First-principles data

formula; space group; functional; result
Rh2IrPt; Pmmm; DFT (r2SCAN); "average net Bader charge per Rh atom 0.15 e; average net Bader charge per Ir atom -0.05 e; average net Bader charge per Pt atom -0.24 e"
tetragonal CaYPd6; P4/mmm, #123; DFT (r2SCAN); volume per atom 17.2 A^3/atom